| Formula | Space group | System | Method | Remark | Result | experiment |
|---|---|---|---|---|---|---|
| MgMn2Sb2 | P-3m1 | - | r2SCAN | without scattering by spins | r2SCAN phonon thermal conductivity in the a direction at 300 K from Boltzmann transport theory 1.63 W/mK; lattice contribution to the thermal conductivity along b at 300 K (Boltzmann transport, r2SCAN meta-GGA) 1.63 W/mK; c-axis phonon thermal conductivity κph at T = 300 K (Boltzmann transport equation, r²SCAN meta-GGA) 1.41 W/mK; average LTC at 300 K excluding isotope scattering, from r2SCAN Boltzmann transport calculations 1.56 W/mK; LTC in the direction of easiest heat flow at 300 K from the phonon Boltzmann equation at the r2SCAN level 1.63 W/mK | - |
| ludwigite-type Ni2CrO2(BO3) | - | - | r²SCAN+U | - | formation energy -2.01 eV per atom | - |
| CuGaSnSe4 | I-4 | - | HSE06 | - | volume 25.4 Å^3/atom | - |
| Zr5CSb3 | P6_3/mcm | - | r²SCAN, with independent particles | - | thin-film extinction coefficient (k) at λ = 365 nm 2.27; optical constant n of the film at a wavelength of 365 nm 2.76 | - |
| ilmenite magnesium titanate(01-12) surface | - | - | r2SCAN | - | surface energy σ 1.34 J/m2 | - |
| LuAuO2 | R-3m | - | HSE06 | - | volume 15.8 Å^3/atom | - |
| In3CrO6 | Ia-3 | - | r2SCAN | - | bulk elastic modulus 180 GPa | - |
| CdBeTe2 | I-42d | temperature: 300, mass of: Cd, mass: 200.6 | Boltzmann equation in the hybrid HSE06, with Cd's mass set to 200.6 | - | average lattice thermal conductivity at 300 K from the Boltzmann transport equation (HSE06, mass of one element changed) 5.21 W/mK; maximum directional κ_lat at T = 300 K from the phonon BTE with HSE06 force constants and an artificial mass for one element 5.43 W/mK; lowest directional κL at 300 K from the HSE06 phonon Boltzmann transport equation with one element's mass modified 4.78 W/mK; lattice thermal conductivity anisotropy ratio κ_max/κ_min at 300 K (BTE, HSE06, one element's mass changed) 1.14; average κL without isotope scattering at 300 K (HSE06 BTE, one element's mass modified) 5.33 W/mK; mean relative phonon linewidth at 300 K (BTE, HSE06, one element's mass changed) 0.90 % | - |
| Pd3PtAl3Si | R3 | - | r2SCAN | - | elastic shear modulus 73 GPa; elastic modulus (E) 193 GPa | - |
| Y2AuSi3 | Fmmm | - | r2SCAN | - | volume 19.8 Å^3/atom | - |
| Bi2SeS2 | R-3m | - | AMSET (on HSE06's bands) | - | electron mobility (μe) in the PD 162.5 cm²/Vs; hole mobility in the photodiode 27.8 cm²/Vs | - |
| Ni2FeGa | Fm-3m | - | r2SCAN | - | ρ 8.69 g cm⁻³; signed distance to the hull of all other phases (positive above) 29 meV/atom; cohesive energy 4.42 eV per atom; D(EF) 0.93 per eV per atom | - |
| realgar (As4S4) | P21/c | - | r²SCAN+rVV10 | - | ρ 3.55 g cm⁻³; signed distance to the hull of all other phases (positive above) -11 meV/atom; cohesive energy 3.23 eV per atom | density = 3.5 g/cm³ (pararealgar, from X-ray cell) |
| LaIn3(110) surface | Pm-3m | - | r2SCAN | - | work function 3.73 eV | - |
| KGdCuO3 | C2/m | - | r²SCAN+U, with HSE06's ε∞ | - | static dielectric constant ε0 11.3 | - |
| Ti4SiC2(021) surface | Cmcm | - | r2SCAN | - | surface energy σ 2.42 J/m2 | - |